1. Cs1 F6 Fe3 O6 Se2 (P-3m1, trigonal), (10-12) surface plane, F termination above O, from the bulk band edges: HSE06 ionization potential (IP) 8.6 eV
2. Cs3 Dy1 S6 Tb2 (C2/m, monoclinic), vanadium-on-Dy substitution: r2SCAN+rVV10 with HSE06 band edges number of unpaired spins in the +2 charge state (4f electrons not counted) 0.00, number of unpaired spins in the +1 charge state (4f electrons not counted) 1, number of unpaired spins in the 0 charge state (4f electrons not counted) 2, number of unpaired spins in the -1 charge state (4f electrons not counted) 3
3. Lu2RuTiO7 (Fd-3m), random alloy: r²SCAN cell volume per atom 11 Å3/atom
4. Ir1 Nb1 Ru2 (P4/mmm, tetragonal), (001) surface plane, NbIr termination above 2 Ru: r²SCAN WF 4.8 eV